{"compound": "4H-silicon carbide", "system": "Mg dopant on a Si site next to the C self-interstitial, ground-state configuration in each charge state", "method": "r2SCAN meta-GGA", "remark": "not checked against measurements", "trace of the relaxation volume tensor for q = -1, EF at the VBM [Å³]": 17.8, "trace of the relaxation volume tensor for q = -1, EF at the CBM [Å³]": 17.4, "∂E^f/∂ε_biax, (001) plane, tensile ε > 0, q = -1, EF = VBM [meV/%]": -491, "strain sensitivity of the defect formation energy under [100] uniaxial tensile stress, signed minimum over orientations (q = -1, Fermi level at VBM) [meV/%]": -342, "formation energy change per unit tensile strain under [100] uniaxial stress, highest value over orientations, q = -1, EF at the valence band maximum [meV/%]": -124}
{"compound": "sapphire (alumina)", "system": "Ge dopant on an Al site next to the Al vacancy, ground-state configuration in each charge state", "method": "HSE06 hybrid DFT", "remark": "not checked against measurements", "trace of the relaxation volume tensor for q = -2, EF at the VBM [Å³]": 5.1, "trace of the relaxation volume tensor for q = -2, EF at the CBM [Å³]": -11.3, "∂E^f/∂ε_biax, (001) plane, tensile ε > 0, q = -2, EF = VBM [meV/%]": -223, "formation energy strain slope, uniaxial tension ∥ [100], q = -2, EF − E_VBM = 0 [meV/%]": -78}